{"formula": "rhombohedral NaBiS2", "sg": "R-3m", "xc": "CHGNet 0.3.0 (machine-learned potential)", "volume [Å³/atom]": 24.3}
{"formula": "tetragonal InAlN2", "sg": "I-42d", "case": "substitutional Ga impurity at the Al site (Ga_Al), site fraction 1/10", "xc": "PBE+D3(BJ)", "remark": "doubtful: it includes the strain energy of another functional's geometry", "substitution energy [eV]": 1.88}
{"formula": "monoclinic YInB2N4", "sg": "Cm", "case": "(010) slab, slab thickness = 7.2 Å", "xc": "r2SCAN meta-GGA", "surface energy [J/m2]": 0.13}
{"formula": "orthorhombic SrCu2O3", "sg": "Cmmm", "case": "(100) slab, slab thickness = 7.8 Å", "xc": "r2SCAN meta-GGA", "remark": "doubtful: it includes the strain energy of another functional's geometry", "surface energy [J/m2]": 0.96}